{"formula": "hydroxylated α-cristobalite SiO₂(101) (single silanols, 4.9 OH/nm²)", "case": "reaction Sn-O-H* + ZrCl4 → Sn-O-ZrCl3* + HCl (next cycle's ligand exchange; following O-H* + SnCl4 → O-SnCl3* + HCl and then O-SnCl3* + H2O → O-SnCl2(OH)* + HCl and then O-SnCl2(OH)* + H2O → O-SnCl(OH)2* + HCl and then O-SnCl(OH)2* + H2O → O-Sn(OH)3* + HCl; the grafted Sn is bonded to one O and one OH of the surface), simulation cell of area 1.63 nm²", "xc": "RPBE//r²SCAN+rVV10", "remark": "r2SCAN+rVV10 missed its lab check on barriers; a lower path may exist; the starting surface has a lower form", "reaction barrier with respect to the adsorbed initial state [eV]": 1.01, "energy of the transition state with respect to the infinitely separated reactants [eV]": 0.55, "Ea,rev (from adsorbed products) [eV]": 0.05, "overall barrier for reaction and desorption, taken as the largest uphill energy difference from any earlier to any later state [eV]": 1.01}
{"formula": "H-covered Ge(001)-2×1", "case": "reaction Ga(CH3)3(g) + H* → Ga(CH3)2* + CH4(g) (exchange with a surface group; the two bonds swap partners) at a surface Ge atom, surface supercell of 2.56 nm²", "xc": "RPBE//r²SCAN+rVV10", "remark": "not checked against measurements", "energy barrier measured from the adsorbed state [eV]": 0.92, "TS energy vs. separated reactants [eV]": 1.19, "activation energy of the reverse reaction starting from the adsorbed products [eV]": 1.80, "energetic span of the reaction path, desorption included (largest rise from any state to a later one) [eV]": 1.19}
{"formula": "(0001) face of β-Si₃N₄ bearing 6.0 NH₂ and 6.0 NH per 100 Å²", "case": "reaction N-H* + As(NMe2)3 → N-As(NMe2)2* + HNMe2 (first ligand exchange), simulation cell of area 1.50 nm²", "xc": "RPBE//r²SCAN+rVV10", "remark": "r2SCAN+rVV10 missed its lab check on barriers", "reaction barrier with respect to the adsorbed initial state [eV]": 1.49, "energy of the transition state with respect to the infinitely separated reactants [eV]": 2.00, "Ea,rev (from adsorbed products) [eV]": -0.02}
{"formula": "otherwise bare Si(001)-2×1", "case": "reaction SnCl3* → SnCl2* + Cl* (decomposition of an adsorbed fragment; the group's Cl moves to a surface Si atom that is three or more bonds from its site, and its Sn atom bonds to a surface Si atom that is three or more bonds from its site) at neighbouring atoms of two dimers in one row (Si-SnCl3 and Si-Cl), simulation cell of area 2.36 nm²", "xc": "HSE06-D3(BJ)//r²SCAN+rVV10", "remark": "r2SCAN+rVV10 missed its lab check on barriers; a state with two lone dangling bonds may have a lower, spin-polarized form; its electronic state is in doubt; the surface rearranged as it relaxed", "Ea [eV]": 0.62, "ΔE‡_rev [eV]": 0.62}
{"formula": "(NH₂ + H)/AlN(101̄0) at a coverage of one NH₂ on each surface Al and one H on each surface N", "case": "reaction N-AlMe2* + NH2 → N-AlMe(CH2)* + NH3 (hydrogen abstraction by a radical; following N-H* + AlMe3 → N-AlMe2* + CH4; the grafted Al is bonded to one N and one NH2 of the surface), simulation cell of area 0.93 nm²", "xc": "r²SCAN+rVV10", "remark": "not checked against measurements", "reaction barrier with respect to the adsorbed initial state [eV]": 0.32}